DFT results

According to r²SCAN, an ordered alloy with S on 1 of 16 Mo sites in Mo in Im-3m (neutral Mo15S cell of symmetry P4mm, in tension along [100], other stresses relaxed) (remark: the cell distorts with no load, and only one orientation of that was followed) has a distance between the Mo-Mo neighbours that the load stretches most (at 0% tensile strain) of 3.215 Å, a distance between the Mo-Mo neighbours that the load stretches most (at 1% tensile strain) of 3.253 Å, a distance between the Mo-Mo neighbours that the load stretches most (at 2.5% tensile strain) of 3.311 Å, a distance between the Mo-Mo neighbours that the load stretches most (at 5% tensile strain) of 3.409 Å, a distance between the Mo-Mo neighbours that the load stretches most (at 7.5% tensile strain) of 3.516 Å and a distance between the Mo-Mo neighbours that the load stretches most (at 10% tensile strain) of 3.645 Å.